Simulation summary

With r2SCAN, we obtain for Ba2ZnTeO6 [R-3m] a volume per atom of 14.1 Å³ per atom.

Calculations on Li_i in alpha-Mg3Sb2 with HSE06 yield a (0/+) charge transition level above the VBM of 0.62 eV and a donor ionization energy (0/+) of 0.00 eV.